rhombohedral Ca2Ni7 (R-3m) by r²SCAN -> ħω_p 3.02 eV, root-mean-square Fermi velocity 2.63 ×10⁵ m/s, interconnect figure of merit ρλ 16.6 ×10⁻¹⁶ Ω m², ħω_p,min 2.29 eV, highest plasma frequency ω_p in any direction 3.33 eV, product of resistivity and electron mean free path along the most favourable axis 14.6 ×10⁻¹⁶ Ω m²
orthorhombic SrCaRh (Pmma) by r²SCAN -> ħω_p 2.23 eV, root-mean-square Fermi velocity 3.32 ×10⁵ m/s, interconnect figure of merit ρλ 34.9 ×10⁻¹⁶ Ω m², ħω_p,min 1.53 eV, highest plasma frequency ω_p in any direction 2.51 eV, product of resistivity and electron mean free path along the most favourable axis 27.2 ×10⁻¹⁶ Ω m²
orthorhombic Cu6Ga6Sn (Immm) by r²SCAN -> ħω_p 6.80 eV, root-mean-square Fermi velocity 9.16 ×10⁵ m/s, interconnect figure of merit ρλ 10.5 ×10⁻¹⁶ Ω m², ħω_p,min 6.65 eV, highest plasma frequency ω_p in any direction 6.91 eV, product of resistivity and electron mean free path along the most favourable axis 10.3 ×10⁻¹⁶ Ω m²
MgPd4In3 (I4/mmm) by r²SCAN -> ħω_p 7.41 eV, root-mean-square Fermi velocity 10.4 ×10⁵ m/s, interconnect figure of merit ρλ 9.51 ×10⁻¹⁶ Ω m², ħω_p,min 7.20 eV, highest plasma frequency ω_p in any direction 7.51 eV, product of resistivity and electron mean free path along the most favourable axis 9.25 ×10⁻¹⁶ Ω m²
Ba2Pt4AuAs3 (P-4m2) by r²SCAN -> ħω_p 3.89 eV, root-mean-square Fermi velocity 5.37 ×10⁵ m/s, interconnect figure of merit ρλ 17.8 ×10⁻¹⁶ Ω m², ħω_p,min 2.60 eV, highest plasma frequency ω_p in any direction 4.40 eV, product of resistivity and electron mean free path along the most favourable axis 14.0 ×10⁻¹⁶ Ω m²
monoclinic Zn2GaAl6 (C2/m) by r²SCAN -> ħω_p 9.09 eV, root-mean-square Fermi velocity 11.9 ×10⁵ m/s, interconnect figure of merit ρλ 7.55 ×10⁻¹⁶ Ω m², ħω_p,min 8.63 eV, highest plasma frequency ω_p in any direction 9.59 eV, product of resistivity and electron mean free path along the most favourable axis 6.96 ×10⁻¹⁶ Ω m²
tetragonal MgHfPt4Zn2 (P4/mmm) by r²SCAN -> ħω_p 5.83 eV, root-mean-square Fermi velocity 8.58 ×10⁵ m/s, interconnect figure of merit ρλ 12.7 ×10⁻¹⁶ Ω m², ħω_p,min 2.92 eV, highest plasma frequency ω_p in any direction 6.84 eV, product of resistivity and electron mean free path along the most favourable axis 9.45 ×10⁻¹⁶ Ω m²
orthorhombic NbPd2Ge3 (Pmc2_1) by r²SCAN -> ħω_p 3.59 eV, root-mean-square Fermi velocity 4.73 ×10⁵ m/s, interconnect figure of merit ρλ 18.8 ×10⁻¹⁶ Ω m², ħω_p,min 2.29 eV, highest plasma frequency ω_p in any direction 4.70 eV, product of resistivity and electron mean free path along the most favourable axis 11.1 ×10⁻¹⁶ Ω m²
BaNi4Si12 (Im-3) by r²SCAN -> ħω_p 3.19 eV, root-mean-square Fermi velocity 4.09 ×10⁵ m/s, interconnect figure of merit ρλ 21.7 ×10⁻¹⁶ Ω m²
tetragonal TiWRh6 (P4/mmm) by r²SCAN -> ħω_p 5.46 eV, root-mean-square Fermi velocity 5.82 ×10⁵ m/s, interconnect figure of merit ρλ 10.2 ×10⁻¹⁶ Ω m², ħω_p,min 5.42 eV, highest plasma frequency ω_p in any direction 5.52 eV, product of resistivity and electron mean free path along the most favourable axis 10.2 ×10⁻¹⁶ Ω m²
cubic Y4Si3 (I-43d) by r²SCAN -> ħω_p 0.65 eV, root-mean-square Fermi velocity 2.71 ×10⁵ m/s, interconnect figure of merit ρλ 419 ×10⁻¹⁶ Ω m²
V3MoRh2 (Cmmm) by r²SCAN -> ħω_p 3.31 eV, root-mean-square Fermi velocity 2.23 ×10⁵ m/s, interconnect figure of merit ρλ 12.1 ×10⁻¹⁶ Ω m², ħω_p,min 3.22 eV, highest plasma frequency ω_p in any direction 3.48 eV, product of resistivity and electron mean free path along the most favourable axis 11.1 ×10⁻¹⁶ Ω m²
tetragonal LaY2Ru2 (P4/mbm) by r²SCAN -> ħω_p 3.14 eV, root-mean-square Fermi velocity 4.32 ×10⁵ m/s, interconnect figure of merit ρλ 22.7 ×10⁻¹⁶ Ω m², ħω_p,min 2.66 eV, highest plasma frequency ω_p in any direction 3.93 eV, product of resistivity and electron mean free path along the most favourable axis 15.3 ×10⁻¹⁶ Ω m²
tetragonal HfVAu4 (P4/mmm) by r²SCAN -> ħω_p 2.94 eV, root-mean-square Fermi velocity 4.04 ×10⁵ m/s, interconnect figure of merit ρλ 25.1 ×10⁻¹⁶ Ω m², ħω_p,min 1.71 eV, highest plasma frequency ω_p in any direction 3.39 eV, product of resistivity and electron mean free path along the most favourable axis 19.5 ×10⁻¹⁶ Ω m²
triclinic Cu2V7S12 (P-1) by r²SCAN -> ħω_p 0.80 eV, root-mean-square Fermi velocity 1.50 ×10⁵ m/s, interconnect figure of merit ρλ 121 ×10⁻¹⁶ Ω m², ħω_p,min 0.59 eV, highest plasma frequency ω_p in any direction 1.01 eV, product of resistivity and electron mean free path along the most favourable axis 80.3 ×10⁻¹⁶ Ω m²
Nb3Rh3Pd2 (Pmmm) by r²SCAN -> ħω_p 4.43 eV, root-mean-square Fermi velocity 3.92 ×10⁵ m/s, interconnect figure of merit ρλ 11.3 ×10⁻¹⁶ Ω m², ħω_p,min 3.47 eV, highest plasma frequency ω_p in any direction 4.93 eV, product of resistivity and electron mean free path along the most favourable axis 8.95 ×10⁻¹⁶ Ω m²
tetragonal MnPd6Ag (P4/mmm) by r²SCAN -> ħω_p 4.62 eV, root-mean-square Fermi velocity 3.69 ×10⁵ m/s, interconnect figure of merit ρλ 11.1 ×10⁻¹⁶ Ω m², ħω_p,min 4.12 eV, highest plasma frequency ω_p in any direction 4.85 eV, product of resistivity and electron mean free path along the most favourable axis 10.2 ×10⁻¹⁶ Ω m²
V2IrGa (Immm) by r²SCAN -> ħω_p 3.28 eV, root-mean-square Fermi velocity 3.59 ×10⁵ m/s, interconnect figure of merit ρλ 17.6 ×10⁻¹⁶ Ω m², ħω_p,min 2.15 eV, highest plasma frequency ω_p in any direction 4.12 eV, product of resistivity and electron mean free path along the most favourable axis 12.1 ×10⁻¹⁶ Ω m²
hexagonal MgCu3Zn3 (P6_3/m) by r²SCAN -> ħω_p 7.10 eV, root-mean-square Fermi velocity 9.94 ×10⁵ m/s, interconnect figure of merit ρλ 10.1 ×10⁻¹⁶ Ω m², ħω_p,min 6.51 eV, highest plasma frequency ω_p in any direction 8.14 eV, product of resistivity and electron mean free path along the most favourable axis 8.26 ×10⁻¹⁶ Ω m²
Ni2BiTe (Pbcm) by r²SCAN -> ħω_p 4.40 eV, root-mean-square Fermi velocity 5.08 ×10⁵ m/s, interconnect figure of merit ρλ 13.9 ×10⁻¹⁶ Ω m², ħω_p,min 4.08 eV, highest plasma frequency ω_p in any direction 4.57 eV, product of resistivity and electron mean free path along the most favourable axis 13.0 ×10⁻¹⁶ Ω m²
orthorhombic CoPt (Cmcm) by r²SCAN -> ħω_p 5.98 eV, root-mean-square Fermi velocity 5.57 ×10⁵ m/s, interconnect figure of merit ρλ 9.63 ×10⁻¹⁶ Ω m², ħω_p,min 5.04 eV, highest plasma frequency ω_p in any direction 6.87 eV, product of resistivity and electron mean free path along the most favourable axis 7.36 ×10⁻¹⁶ Ω m²
orthorhombic YNiZn2 (Cmcm) by r²SCAN -> ħω_p 4.34 eV, root-mean-square Fermi velocity 4.95 ×10⁵ m/s, interconnect figure of merit ρλ 13.7 ×10⁻¹⁶ Ω m², ħω_p,min 3.43 eV, highest plasma frequency ω_p in any direction 5.03 eV, product of resistivity and electron mean free path along the most favourable axis 10.3 ×10⁻¹⁶ Ω m²
orthorhombic IrAgB (Fdd2) by r²SCAN -> ħω_p 3.03 eV, root-mean-square Fermi velocity 5.30 ×10⁵ m/s, interconnect figure of merit ρλ 30.6 ×10⁻¹⁶ Ω m², ħω_p,min 2.44 eV, highest plasma frequency ω_p in any direction 3.49 eV, product of resistivity and electron mean free path along the most favourable axis 24.0 ×10⁻¹⁶ Ω m²
orthorhombic Pd3Au3Al (Cmmm) by r²SCAN -> ħω_p 5.23 eV, root-mean-square Fermi velocity 8.06 ×10⁵ m/s, interconnect figure of merit ρλ 15.3 ×10⁻¹⁶ Ω m², ħω_p,min 5.01 eV, highest plasma frequency ω_p in any direction 5.52 eV, product of resistivity and electron mean free path along the most favourable axis 13.8 ×10⁻¹⁶ Ω m²
tetragonal Ti2Cu3 (P4/nmm) by r²SCAN -> ħω_p 3.02 eV, root-mean-square Fermi velocity 4.00 ×10⁵ m/s, interconnect figure of merit ρλ 22.2 ×10⁻¹⁶ Ω m², ħω_p,min 1.67 eV, highest plasma frequency ω_p in any direction 3.50 eV, product of resistivity and electron mean free path along the most favourable axis 16.5 ×10⁻¹⁶ Ω m²
Ag2Nb3TeSe6 (Amm2) by r²SCAN -> ħω_p 1.77 eV, root-mean-square Fermi velocity 2.77 ×10⁵ m/s, interconnect figure of merit ρλ 44.8 ×10⁻¹⁶ Ω m², ħω_p,min 1.21 eV, highest plasma frequency ω_p in any direction 2.02 eV, product of resistivity and electron mean free path along the most favourable axis 35.2 ×10⁻¹⁶ Ω m²
orthorhombic Sc2GaP (Cmcm) by r²SCAN -> ħω_p 3.07 eV, root-mean-square Fermi velocity 3.92 ×10⁵ m/s, interconnect figure of merit ρλ 22.1 ×10⁻¹⁶ Ω m², ħω_p,min 1.50 eV, highest plasma frequency ω_p in any direction 3.87 eV, product of resistivity and electron mean free path along the most favourable axis 14.1 ×10⁻¹⁶ Ω m²
hexagonal TbIrIn (P-62m) by r²SCAN -> ħω_p 3.20 eV, root-mean-square Fermi velocity 3.76 ×10⁵ m/s, interconnect figure of merit ρλ 19.6 ×10⁻¹⁶ Ω m², ħω_p,min 2.59 eV, highest plasma frequency ω_p in any direction 4.16 eV, product of resistivity and electron mean free path along the most favourable axis 11.4 ×10⁻¹⁶ Ω m²
orthorhombic Fe2NiPt3 (Cmmm) by r²SCAN -> ħω_p 5.69 eV, root-mean-square Fermi velocity 4.74 ×10⁵ m/s, interconnect figure of merit ρλ 11.0 ×10⁻¹⁶ Ω m², ħω_p,min 5.54 eV, highest plasma frequency ω_p in any direction 5.89 eV, product of resistivity and electron mean free path along the most favourable axis 9.09 ×10⁻¹⁶ Ω m²
rhombohedral RaHfAs2 (R-3m) by r2SCAN+rVV10 -> ħω_p 1.86 eV, root-mean-square Fermi velocity 5.22 ×10⁵ m/s, interconnect figure of merit ρλ 76.2 ×10⁻¹⁶ Ω m², ħω_p,min 1.78 eV, highest plasma frequency ω_p in any direction 1.90 eV, product of resistivity and electron mean free path along the most favourable axis 72.5 ×10⁻¹⁶ Ω m²
monoclinic EuBiO2F (P2_1/m) by r²SCAN -> ħω_p 1.27 eV, root-mean-square Fermi velocity 0.96 ×10⁵ m/s, interconnect figure of merit ρλ 65.8 ×10⁻¹⁶ Ω m², ħω_p,min 0.50 eV, highest plasma frequency ω_p in any direction 2.06 eV, product of resistivity and electron mean free path along the most favourable axis 36.2 ×10⁻¹⁶ Ω m²
monoclinic Pt2As (C2/m) by r²SCAN -> ħω_p 5.15 eV, root-mean-square Fermi velocity 6.08 ×10⁵ m/s, interconnect figure of merit ρλ 12.5 ×10⁻¹⁶ Ω m², ħω_p,min 4.13 eV, highest plasma frequency ω_p in any direction 5.92 eV, product of resistivity and electron mean free path along the most favourable axis 9.78 ×10⁻¹⁶ Ω m²